Calculated properties

With r²SCAN, we obtain for Pt migration by the vacancy mechanism in MoP in P-6m2 (on Mo's site, paired with a vacancy of Mo) (remark: this method missed its lab check; a structure wasn't relaxed in its final electronic state; a saddle isn't fully relaxed; an upper bound) a Q at fixed vacancy concentration of 3.44 eV.

With PBEsol on r2SCAN geometries, we obtain for Ni diffusion by exchange with a vacancy in tantalum diboride (TaB2) in P6/mmm (Ta-site substitutional–vacancy pair, vacancy also on the Ta site) (remark: the same calculation in r2SCAN missed its lab check) a Q at fixed vacancy concentration of 5.10 eV.

Calculations on W diffusion by exchange with a vacancy in OsAl in Pm-3m (Al-site substitutional–vacancy pair, vacancy also on the Al site) with RPBE on r2SCAN geometries (remark: the same calculation in r2SCAN missed its lab check) yield a Q at fixed vacancy concentration of 5.10 eV.